Task: estimate the LAK result for ordered Mg$_{0.4}$Hg$_{0.6}$O (space group Imm2, orthorhombic) (remark: doubtful: it includes the strain energy of another functional's geometry).
Answer: heat of formation -1.2 eV atom⁻¹

Q: What does PBEsol give for WAs$_2$ (space group C2/m, monoclinic) (remark: doubtful: it includes the strain energy of another functional's geometry)?
A: The heat of formation is -0.1 eV atom⁻¹.

Q: What does PET-OMAD-S (machine-learned potential) give for AlInSc$_2$N$_4$ (space group P3m1, trigonal)?
A: The heat of formation is -1.2 eV atom⁻¹.

Task: estimate the PW91 result for TiS (space group P63/mmc) (remark: doubtful: it includes the strain energy of another functional's geometry).
Answer: heat of formation -1.5 eV atom⁻¹
As measured, it has a formation enthalpy of -1.4093 eV/atom (NiAs type, 298 K).

Task: estimate the PBE result for Al$_3$GaIn$_2$As$_6$ (space group P3m1, trigonal).
Answer: heat of formation -0.3 eV atom⁻¹

Q: What does LDA give for PdCo$_3$Fe$_4$ (space group Cmmm, orthorhombic) (remark: doubtful: it includes the strain energy of another functional's geometry)?
A: The heat of formation is 0.1 eV atom⁻¹.

Task: estimate the PBEsol result for PbBi$_2$La (space group P4/mmm, tetragonal).
Answer: heat of formation -0.6 eV atom⁻¹

Task: estimate the PBE result for AlGaO$_3$ (space group R3c, rhombohedral).
Answer: heat of formation -2.4 eV atom⁻¹

Q: What does PBEsol give for ordered GaP$_{0.6}$As$_{0.4}$ (space group Cm, monoclinic)?
A: The heat of formation is -0.4 eV atom⁻¹.

Task: estimate the SCAN result for SnPbBa$_6$O$_2$ (space group P4/mmm, tetragonal) (remark: doubtful: it includes the strain energy of another functional's geometry).
Answer: heat of formation -1.6 eV atom⁻¹

Task: estimate the r2SCAN result for SiGe5N8 (space group Pm) (remark: doubtful: it includes the strain energy of another functional's geometry).
Answer: heat of formation -0.4 eV atom⁻¹

Task: estimate the rev-vdW-DF2 result for MoHfS$_2$Te$_2$ (space group P3m1, trigonal).
Answer: heat of formation -0.8 eV atom⁻¹

Q: What does PBE give for an ultrathin sheet of NbTe$_2$?
A: The heat of formation is -0.4 eV atom⁻¹.

Task: estimate the PBEsol result for Na$_6$SiTe (space group Pmmm, orthorhombic).
Answer: heat of formation -0.2 eV atom⁻¹

Task: estimate the PET-MAD-S 1.6 (machine-learned potential) result for Pd$_2$Si (space group P6$_3$/mmc, hexagonal).
Answer: heat of formation -0.5 eV atom⁻¹
Experiment gives Pd2Si (P-62m) a formation enthalpy of -240 kJ/mol (298 K).

Q: What does LDA give for δ-VN (remark: doubtful: it includes the strain energy of another functional's geometry)?
A: The heat of formation is -1.7 eV atom⁻¹.
In the lab, it shows a formation enthalpy of -217.1 kJ/mol (cubic, 298 K).

Task: estimate the PBEsol result for LaBa$_2$SbO$_6$ (space group C2/m, monoclinic).
Answer: heat of formation -2.7 eV atom⁻¹

Q: What does rev-vdW-DF2 give for PtVSe4 (space group P-3m1, trigonal)?
A: The heat of formation is -0.5 eV atom⁻¹.

Task: estimate the LDA result for ordered Ga$_{0.75}$Al$_{0.25}$Sb (space group Pc, monoclinic).
Answer: heat of formation -0.1 eV atom⁻¹

Q: What does PBE give for AlIn$_5$PSb$_5$ (space group Cm, monoclinic)?
A: The heat of formation is -0.1 eV atom⁻¹.

Q: What does rSCAN give for 39R-SiC (remark: doubtful: it includes the strain energy of another functional's geometry)?
A: The heat of formation is -0.4 eV atom⁻¹.
As measured, SiC (phase not stated) has a formation enthalpy of -65.3 kJ/mol (298 K, marked uncertain).

Q: What does LDA give for ZnCaO$_2$ (space group Cmmm, orthorhombic)?
A: The heat of formation is -2.3 eV atom⁻¹.

Q: What does PBE give for NbHfCN (space group P4/mmm, tetragonal)?
A: The heat of formation is -1.1 eV atom⁻¹.

Q: What does MACE-MPA-0 (machine-learned potential) give for Zn$_2$SnO$_3$ (space group P3m1, trigonal)?
A: The heat of formation is -1.4 eV atom⁻¹.